Computed values

r²SCAN+rVV10 gives BiInSe3 in Pnma a valence-band separation Ev1 − Ev2 of 0.00 eV.

GW (G0W0@r²SCAN) gives BiSbTe3 in P2_1/m a theoretical minimum vertical gap between the valence and conduction bands of 0.97 eV, a spectral weight of the quasiparticle peak at the VBM of 0.76, a Z factor at the conduction band edge of 0.77, a theoretical band-gap energy (incl. SOC) of 0.43 eV and a theoretical lowest direct bandgap including spin-orbit interaction of 0.59 eV.

r2SCAN meta-GGA gives CaEu2NbO6 in P2_1/c an O 2p orbital occupancy per atom of 4.9 and an EF-referenced center of mass of the occupied O 2p partial DOS of -3.91 eV.

r2SCAN meta-GGA gives UAuGa in P63/mmc a free-carrier plasma frequency of 2.04 eV, a Fermi-surface rms average of vF of 2.59 ×10⁵ m/s, a resistivity–mean free path product (ρλ) of 34.6 ×10⁻¹⁶ Ω m², a plasma frequency along the direction where it is lowest of 1.61 eV, a maximum Drude plasma frequency of 2.71 eV and a product of resistivity and electron mean free path along the most favourable axis of 21.5 ×10⁻¹⁶ Ω m².

r²SCAN+rVV10 predicts that CsAgHBr3 in C2/m has a nearest-neighbour H–Br distance of 1.46 angstrom, a nearest-neighbour Ag–Br distance of 2.46 angstrom and a nearest-neighbour Cs–Br distance of 3.59 angstrom.

r2SCAN meta-GGA predicts that KCaH3 in Pnma has a Ca NQCC (absolute value) of 0.136 MHz and a highest ν_NQR(Ca) of 0.028 MHz.

r2SCAN meta-GGA gives ordered Ti3In0.25Ga0.75 in Pmmm a volume scaling exponent of the magnetic moment of 3.16 and a bulk modulus of elasticity of 113 GPa.

r2SCAN meta-GGA gives Y2HfN3 in P-3m1 an interband contribution to ε2 at 0.5 eV of 17, an interband contribution to ε2 at 0.75 eV of 3.6, an interband contribution to ε2 at 1 eV of 1.5, an interband contribution to ε2 at 1.25 eV of 0.79, an interband contribution to ε2 at 1.5 eV of 0.53 and an interband contribution to ε2 at 2 eV of 0.35.